Calculated properties

At the HSE06 at r²SCAN's lattice level, the chlorine-strontium pair (Cl_O–Sr_Zr) in monoclinic zirconia (net charge +4, oxygen site of coordination number 3, defect symmetry C1) shows an interatomic distance d_Cl–O from the defect Cl, averaged over 2 adjacent O atoms of 1.613 Å.